When the point defect Sb_Zn in Ga1 In1 O4 Zn1 [R3m] (ordered model, q = +3, n_def = 1×10²⁰ cm⁻³, without phonon-carrier scattering) is calculated with HSE06 (partly with r²SCAN force constants) + T-matrix and Boltzmann transport (remark: the same calculation in r2SCAN missed its lab check on dopants that give free carriers; the defect's scattering is probably a little low; the real, disordered material conducts heat much less well), the mean phonon-defect scattering rate from the force-constant change alone (0.5 THz) is 0.055 ns⁻¹ and the mean phonon-defect scattering rate from the force-constant change alone (1 THz) is 1.2 ns⁻¹.